{"compound": "Mo3S4Se2", "system": "Cl substituting for S (site 3 of 4) in a sheet, 1 in 12", "method": "r2SCAN+D3(BJ)", "remark": "doubtful", "electron affinity χ [eV]": 4.05}
{"compound": "BaB₆ (barium boride)", "space_group": "R-3m, No. 166", "system": "neutral O interstitial (Oᵢ), +3% biaxial strain in the (111) plane, 28-atom supercell", "method": "PBEsol", "largest host-atom relaxation distance [Å]": 0.379}
{"compound": "fcc gold", "system": "neutral H interstitial (Hᵢ), 27-atom host supercell", "method": "PBE", "remark": "doubtful", "average DOS within approximately ±0.4 eV of the Fermi level [states/eV per atom]": 0.284}
{"compound": "Cd4HgTe3Se2", "space_group": "Imm2", "method": "Stillinger-Weber (force field)", "G_VRH [GPa]": 21.68, "Young's modulus E in the Hill approximation [GPa]": 56.27, "highest Gamma-point phonon wavenumber of the calculated cell [cm⁻¹]": 233.7, "excess enthalpy over a mechanical mixture of Imm2 Cd₄HgTe₅ and Imm2 Cd₄HgSe₅ [meV atom⁻¹]": 13.95, "ν_VRH": 0.297, "polycrystalline longitudinal sound velocity [km s⁻¹]": 3.454}
{"compound": "In₂Al₂SiO₈", "space_group": "C2/m, No. 12", "method": "PBE+D3", "heat of formation [eV atom⁻¹]": -2.34}
{"compound": "ordered In₀.₅Ga₁.₅O₃", "space_group": "R3, No. 146", "method": "SevenNet-l3i5 (machine-learned potential)", "heat of formation [eV atom⁻¹]": -1.73}
{"compound": "MgCd₅O₆ (magnesium cadmium oxide)", "space_group": "P31m, No. 157", "method": "PBEsol", "volume [Å3/atom]": 15.5}
{"compound": "intermetallic Fe₂Co₃Ni₃", "space_group": "P-4m2, No. 115", "method": "PBE", "unit-cell parameter a [Å]": 3.559, "c lattice constant [Å]": 6.990}
{"compound": "ordered AlAs₀.₅P₀.₅", "space_group": "P-4m2, No. 115", "method": "GFN1-xTB (tight binding)", "volume [Å3/atom]": 21.4}
{"compound": "intermetallic LiIn(1 1 0) slab", "space_group": "Pm-3m, No. 221", "system": "film thickness 4.7 Å", "method": "r2SCAN+D4", "remark": "doubtful: it includes the strain energy of another functional's geometry", "surface energy [J m⁻²]": 0.51}
{"compound": "PdSeS", "space_group": "P2₁/c, No. 14", "system": "N atom occupying a S lattice site (N_S), on 1 of 8 sublattice sites", "method": "r2SCAN", "net magnetic moment of the simulation cell (spin only) [μ_B]": 1, "largest single-site spin moment (m_max) [μ_B]": 0.344}
{"compound": "Mg3ZnO4", "space_group": "I4/mmm", "method": "PBE", "heat of formation [eV atom⁻¹]": -2.38}
{"compound": "cotunnite-type calcium dihydride", "space_group": "Pnma, No. 62", "system": "Y atom occupying a Ca lattice site (Y_Ca), on 1 of 8 sublattice sites", "method": "r2SCAN", "substitution energy E_sub [eV]": 0.65}
{"compound": "MoN (molybdenum mononitride)", "space_group": "P6₃/mmc, No. 194", "system": "neutral O interstitial (Oᵢ), 32-atom host supercell", "method": "PBEsol+U", "average DOS within approximately ±0.4 eV of the Fermi level [states/eV per atom]": 0.328}
{"compound": "CoMnP₂ (cobalt manganese phosphide)", "system": "(010)-oriented film, ~10 Å thick, indexed on the ordered crystal's axes, outermost P replaced by Sb", "method": "PBEsol", "average DOS within approximately ±0.2 eV of the Fermi level [states/eV per atom]": 0.830, "spin polarization near E_F [%]": -33.53, "largest single-site spin moment (m_max) [μ_B]": 2.690}
{"compound": "TaNbAsP(0 1 0) slab", "space_group": "Imm2, No. 44", "system": "film thickness 6.8 Å", "method": "LDA", "remark": "doubtful: it includes the strain energy of another functional's geometry", "surface energy [J m⁻²]": 2.81}